First-principles data

When CsAuZnTe2 (space group Cmme) is calculated with r2SCAN meta-GGA, the calculated lowest direct band-gap energy E_dir is 2.221 eV.
We ran r2SCAN+D3(BJ) on trigonal GeGaSbSe (space group P3m1, no. 156) (remark: without LO-TO splitting) and found that its maximum zone-center phonon frequency (no LO-TO splitting) is 299 cm⁻¹.
We ran r2SCAN meta-GGA on trigonal LiIrO2 (space group P-3m1, no. 164) and found that its E_f is -1.12 eV/atom.
We ran GGA-PBEsol on Cu2CdSiTeS3 (space group Cm) and found that its E_f is -0.42 eV/atom.